Computed values

| Formula | Symmetry | Method | Result |
|---|---|---|---|
| BaNi2Sn2 | C2/m | r²SCAN | electronic density of states at the Fermi level N(E$_{F}$) 0.45 per eV per atom |
| Au$_{2}$Pd$_{6}$Cr | #136 | r²SCAN | magnitude of m$_{s}$(Cr) with SOC 3.42 Bohr magnetons |
| Ca2RuZn2 | Immm | r²SCAN | bulk elastic modulus 50 GPa |
| Zn$_{3}$Au$_{4}$La$_{2}$Ge | #115 | r²SCAN | ΔH$_{f}$ -0.62 eV/atom |
| Mg2TiZn3 | P4/mmm | r²SCAN | bulk resistivity times mean free path along the axis where the product is largest 21.8 ×10⁻¹⁶ Ω m² |
| Ag$_{2}$Yb | #139 | r²SCAN | ε′(633 nm) -9.9; Im(ε) at 633 nm 9.9 |
| AlIr$_{2}$Fe$_{4}$Si | #115 | r²SCAN | magnetic moment 1.32 μ_B/atom |
| Y2AuGa | Amm2 | r²SCAN | ⟨q$_{Bader}$⟩(Y) 1.67 e; ⟨q$_{Bader}$⟩(Au) -1.94 e; ⟨q$_{Bader}$⟩(Ga) -1.41 e |
| Rh$_{2}$Mg$_{5}$Ca | #71 | r²SCAN | atomic volume 21.2 Å³ per atom |
| Sc2Mn2C3 | C2/m | r²SCAN | Sc 3d PDOS per atom integrated over occupied states 1.8; Mn 3d PDOS per atom integrated over occupied states 5.7; E$_{F}$-referenced center of mass of the occupied Mn 3d partial DOS -2.96 eV; C 2p PDOS per atom integrated over occupied states 3.4; E$_{F}$-referenced center of mass of the occupied C 2p partial DOS -3.78 eV |
| C$_{4}$H$_{16}$B$_{2}$N$_{2}$ | #2 | r²SCAN+rVV10 shifted to the HSE06 gap | refractive index for 589 nm light polarised at an angle of 5° to the b-axis 1.57; 589 nm refractive index for polarization 7° off the c-axis 1.58; refractive index at 589 nm nearly parallel to a* 1.58 |
| Ho5Bi3 | Pnma | r²SCAN+rVV10 | atomic volume 28.4 Å³ per atom |
| Fe$_{5}$Sr$_{4}$BaO$_{15}$ | #65 | r²SCAN+U | normalized volume derivative of the magnetic moment, (V/M)(dM/dV) 0.27; bulk modulus 160 GPa |
| MoErC$_{2}$ | #62 | r²SCAN | R at λ = 450 nm 47 %; R at λ = 550 nm 48 %; R at λ = 633 nm 50 %; R at λ = 650 nm 51 % |
| In$_{3}$Au$_{2}$AgY$_{2}$Ba | #38 | r²SCAN | principal component of the electric field gradient at the barium site -7.29 ×10²¹ V/m²; EFG asymmetry parameter η at the Ba site 0.74; magnitude of the Ba quadrupole coupling constant 41.6 MHz; highest nuclear quadrupole resonance frequency of barium 22.6 MHz; principal component of the electric field gradient at the yttrium site 2.81 ×10²¹ V/m²; EFG asymmetry parameter η at the Y site 0.29 |
| VTa$_{3}$ | #63 | r²SCAN | electronic density of states at the Fermi level N(E$_{F}$) 1.02 per eV per atom |